First-principles data

Q: What does DFT-r2SCAN give for tetragonal Nb5Ti3Ba2O12 [P4mm]?
A: The theoretical density is 6.38 g/cm^3, the energy relative to the most stable decomposition products is 8 meV atom⁻¹, the cohesive energy (E_coh) is 6.66 eV per atom and the electronic DOS g(E_F) is 0.27 per eV per atom.

Task: estimate the DFT-PBEsol result for trigonal Pb2Tl [P-3m1].
Answer: net spin moment 0.00 μ_B/atom